Simulation summary

Formula	Case	Theory	Remark	Smallest bond length d(Ru–H) [Å]	Length of the longest ruthenium–hydrogen bond [Å]	Shortest Ru-Ru bond distance [Å]	max. Ru-Ru bond distance [Å]	Distance from surface Ru to the bonded Si atom of the adsorbate [Å]
H/Ru(0001) (1 ML, fcc hollow)	surface Ru atom (bonded to 3 H and 9 Ru, and to Si of the adsorbate; 0.2 Å above the adsorbate-free surface's top heavy atom) beside intact adsorbed SiF2, adsorbed at a surface density of 0.99 × 10¹⁴ per cm²	r²SCAN+rVV10	a bond of the surface opens	1.67	1.83	2.70	2.80	2.46